At the r2SCAN level, T2-MgAl$_2$C$_2$ (0001) (terminated by Al over C, from the bulk band edges) shows a CBM depth below vacuum of 1.71 eV.
At the r2SCAN level, MgZn$_4$S$_5$ (10$\bar{1}$0) [P3m1] (terminated by Zn$_5$S$_5$ over Mg$_2$Zn$_3$S$_5$, from the bulk band edges) shows a CBM depth below vacuum of 3.69 eV.
At the HSE06 level, MgSi$_2$B$_{12}$ (101) [Pnma] (terminated by B over SiB$_3$, from the bulk band edges) shows a CBM depth below vacuum of 2.73 eV.
At the HSE06 level, InSb$_2$S$_4$Cl (001) [C2/m] (terminated by SbS over S, from the bulk band edges) shows a CBM depth below vacuum of 3.56 eV.
At the r2SCAN+rVV10 level, the (100) surface of Sr8N4S [F-43m] (ending in 2 Sr over 2 N, from the bulk band edges) shows a CBM depth below vacuum of 1.94 eV.
According to r2SCAN, Ga$_4$AsP$_3$ (110) [P$\bar{4}$3m] (terminated by Ga$_2$P$_2$ over Ga$_2$AsP, from the bulk band edges) has a CBM depth below vacuum of 3.82 eV.
At the r2SCAN+rVV10 level, C$_7$H$_{14}$AgF$_3$O$_3$S$_4$Si (10$\bar{1}$) [P2$_1$] (terminated by F over 2 H (out of H$_4$F), a half layer of H$_2$C$_4$O$_2$, O, H$_2$F (out of H$_4$F), SF, S, C and 2 H, from the bulk band edges) shows a CBM depth below vacuum of 2.07 eV.
At the HSE06 level, SrCa$_2$SnTe$_4$ (111) [P2/m] (terminated by SrCa$_2$SnTe$_4$ over SrCa$_2$SnTe$_4$, from the bulk band edges) shows a CBM depth below vacuum of 2.42 eV.
According to HSE06, beta-yttrium pyrosilicate (010) (terminated by Y over 2 O, from the bulk band edges) has a CBM depth below vacuum of -0.31 eV.
According to HSE06, CaCr(PO$_4$)$_2$ (001) [C2/m] (terminated by a half layer of Ca over O, from the bulk band edges) has a CBM depth below vacuum of 4.21 eV.
According to r2SCAN+rVV10, Ag$_2$CdSiTe$_2$Se$_2$ (001) [C2] (terminated by a half layer of Cd over Te, from the bulk band edges) has a CBM depth below vacuum of 4.52 eV.
At the r2SCAN+rVV10 level, HgZnTe$_2$ (100) [P$\bar{4}$m2] (terminated by ZnTe over HgTe, from the bulk band edges) shows a CBM depth below vacuum of 4.56 eV.